Computed values

Calculations on LaNiIr₂Al₄ in R3̄m with r²SCAN yield a bulk modulus of 120 GPa.